First-principles data

Task: estimate the rMS-RPBEl result for a Sb substitutional on Sn in Rh₃BSn (#140) (1 in 6).
Answer: density of electronic states g(E) within roughly 0.4 eV on either side of the Fermi level 0.474 states/eV per atom

Task: estimate the r²SCAN result for Au substituting for W in WAlO4 (Cmmm) (1 in 4).
Answer: density of electronic states g(E) within roughly 0.4 eV on either side of the Fermi level 0.190 states/eV per atom

Task: estimate the rev-vdW-DF2 result for ScGeSbSe₄ (#160).
Answer: density of electronic states g(E) within roughly 0.4 eV on either side of the Fermi level 0.170 states/eV per atom

Task: estimate the PBEsol result for Rh₂ZnB (#11).
Answer: density of electronic states g(E) within roughly 0.4 eV on either side of the Fermi level 0.378 states/eV per atom

Q: What does r²SCAN give for a Be substitutional on Pt in Pt₃In₂ (#194) (1 in 24)?
A: The density of electronic states g(E) within roughly 0.4 eV on either side of the Fermi level is 0.235 states/eV per atom.

Task: estimate the LDA (VWN) result for Y₂IrNi (#225).
Answer: density of electronic states g(E) within roughly 0.4 eV on either side of the Fermi level 0.549 states/eV per atom

Task: estimate the r2SCAN+SOC result for a neutral Ca-on-Zn antisite (5-fold site) in Ca₂Au₄Zn₃Sn (#115) (30-atom cell).
Answer: density of electronic states g(E) within roughly 0.4 eV on either side of the Fermi level 0.372 states/eV per atom

Task: estimate the vdW-DF2 result for Pd substituting for Pt (site 3 of 4) in HfPt9Zn2 (P4/mmm) (1 in 18).
Answer: density of electronic states g(E) within roughly 0.4 eV on either side of the Fermi level 0.832 states/eV per atom

Task: estimate the r²SCAN result for AlB2-type HfB2 (P6/mmm).
Answer: density of electronic states g(E) within roughly 0.4 eV on either side of the Fermi level 0.090 states/eV per atom

Q: What does GFN1-xTB (tight binding) give for ordered W₂MoZr₀.₅Ti₀.₅S₈ (#38) (remark: doubtful: it relaxed to a cell whose proportions differ from the given one's by over 8%)?
A: The density of electronic states g(E) within roughly 0.4 eV on either side of the Fermi level is 0.395 states/eV per atom and the mixing energy relative to W₂TiMoS₈ and W₂ZrMoS₈ in the Pmm2 structure is 1.350 meV per atom.

Task: estimate the optPBE-vdW result for ordered Sn₀.₅Ge₀.₂₅Si₀.₂₅ (#40).
Answer: density of electronic states g(E) within roughly 0.4 eV on either side of the Fermi level 0.134 states/eV per atom

Q: What does WC give for In₃La₂YGa₃ (#38)?
A: The density of electronic states g(E) within roughly 0.4 eV on either side of the Fermi level is 0.586 states/eV per atom.

Task: estimate the r2SCAN+rVV10 result for anti-CdI2-type Ti₂O.
Answer: density of electronic states g(E) within roughly 0.4 eV on either side of the Fermi level 0.353 states/eV per atom

Task: estimate the r2SCAN+D3(BJ)-ATM result for La₂YRh₄Sb₃ (#115).
Answer: density of electronic states g(E) within roughly 0.4 eV on either side of the Fermi level 0.682 states/eV per atom

Q: What does PBEsol give for a Ge substitutional on In in Sc₃InS (#166) (1 in 7)?
A: The density of electronic states g(E) within roughly 0.4 eV on either side of the Fermi level is 0.748 states/eV per atom.

Task: estimate the LDA result for the neutral Co vacancy (9-fold site) in NbCo₂Te₃ (#11) (24-atom cell).
Answer: density of electronic states g(E) within roughly 0.4 eV on either side of the Fermi level 0.865 states/eV per atom, electron spin polarization in an energy window around EF -28.12 %, net spin magnetic moment per cell 6.458 Bohr magnetons and largest atomic spin magnetic moment 1.189 Bohr magnetons

Q: What does r2SCAN+D4 give for a S substitutional on Se in La₃BiSe₂ (#164) (1 in 8)?
A: The density of electronic states g(E) within roughly 0.4 eV on either side of the Fermi level is 0.484 states/eV per atom.

Q: What does r²SCAN give for Mn substituting for V (next to 12 Co) in V3Co7 (C2/m) (1 in 9) (remark: doubtful)?
A: The density of electronic states g(E) within roughly 0.4 eV on either side of the Fermi level is 0.891 states/eV per atom, the electron spin polarization in an energy window around EF is -32.95 %, the net spin magnetic moment per cell is 15.38 Bohr magnetons and the largest atomic spin magnetic moment is 3.298 Bohr magnetons.

Task: estimate the AM05 result for Cu3BiTe4 (Fmm2).
Answer: density of electronic states g(E) within roughly 0.4 eV on either side of the Fermi level 0.532 states/eV per atom

Task: estimate the SOGGA11 result for TiV₃C₂AsP (#8) (remark: doubtful: the average over energy may be far from the value at the Fermi level itself, and can even change the other way).
Answer: density of electronic states g(E) within roughly 0.4 eV on either side of the Fermi level 0.434 states/eV per atom

Task: estimate the r2SCAN+rVV10 result for Cr₂FeGaN (#123).
Answer: density of electronic states g(E) within roughly 0.4 eV on either side of the Fermi level 0.701 states/eV per atom, electron spin polarization in an energy window around EF -0.74 % and largest atomic spin magnetic moment 2.278 Bohr magnetons

Q: What does PBEsol give for a Fe substitutional on Co in CoNi₃B₂ (#42) (25% Fe)?
A: The density of electronic states g(E) within roughly 0.4 eV on either side of the Fermi level is 0.777 states/eV per atom, the electron spin polarization in an energy window around EF is -14.28 % and the largest atomic spin magnetic moment is 1.672 Bohr magnetons.

Task: estimate the HSE06 result for As substituting for Si in Ca4Al3Si (Pmm2) (1 in 4).
Answer: density of electronic states g(E) within roughly 0.4 eV on either side of the Fermi level 0.406 states/eV per atom

Q: What does PBEsol give for YScAlIn3Te6 (C2)?
A: The density of electronic states g(E) within roughly 0.4 eV on either side of the Fermi level is 0.262 states/eV per atom and the mixing energy relative to YSc₂In₃Te₆ and YAl₂In₃Te₆ in the C2/m structure is 7.439 meV per atom.